DFT results

tetragonal strontium ruthenium oxide (SrRuO4) (I4_1/a) | r2SCAN meta-GGA | elastic modulus c16 -17.1 GPa
AgAlCl4 (I-4) | r2SCAN+rVV10 | Ag-site V_zz 0.79 ×10²¹ V/m² | electric field gradient asymmetry η at the silver nucleus 0.00 | Al-site V_zz 0.29 ×10²¹ V/m² | electric field gradient asymmetry η at the aluminum nucleus 0.00 | unsigned quadrupole coupling constant (QCC) of Al 1.02 MHz | highest-frequency Al NQR line 0.306 MHz
orthorhombic Sr-In-Ga compound SrInGa2 (Pnma) | r2SCAN meta-GGA | n(Ga 4p) per atom summed over filled states 2.5 | occupied Ga 4p band center relative to the Fermi level -2.63 eV
triclinic Bi6O5F8 (P1) | r2SCAN meta-GGA | electron DOS effective mass 0.77 m_e | effective density of states in the conduction band at 300 K 1.7e+19 per cm³ | ΔE to next CB 0.69 eV | valence-band hole effective mass 14 m_e | m*_DOS,h 12 m_e | hole effective density of states (Nv) at 300 K 1e+21 per cm³